| Compound | Functional | Minimum bond length from adsorbed-species carbon to surface molybdenum [angstrom] | Minimum bond length from adsorbed-species hydrogen to surface molybdenum [angstrom] | Longest C–C bond in the adsorbed species [angstrom] | Carbon–hydrogen bond length in the adsorbate [angstrom] |
|---|---|---|---|---|---|
| CHCHCHCHCC adsorbed on Mo(110) | rev-vdW-DF2 | 2.05 | 2.10 | 1.47 | 1.15 |